Computed values

pristine ruthenium (0001) surface, one impact of a neutral 75 eV Ar atom, at normal incidence, lateral offsets 0.77 Å from Ru at the top and 1.30 Å from Ru 2.0 Å down from the top, surface at 0 K; r2SCAN molecular dynamics (remark: one trajectory, not a mean); E_kin(reflected Ar) 15.03 eV; reflected Ar energy as a percentage of its incident energy 20.0 %; angle of emergence of the backscattered Ar from the normal 26 deg; angle between the incident and final velocities of the scattered Ar 154 deg
initially clean buckled-dimer Si(100)-p(2×2) with 13.5 F atoms added per nm², one impact of a neutral 15 eV Ar atom, incident along the normal, aimed at a point 0.1 Å from the highest atom, which is F, on a line that passes 0.10 Å from F 1.0 Å above the top and 1.01 Å from Si 0.2 Å below the top, slab at 0 K; PBEsol molecular dynamics (remark: not checked against measurements; one trajectory, not a mean); E_kin(reflected Ar) 0.74 eV; reflected Ar energy as a percentage of its incident energy 4.9 %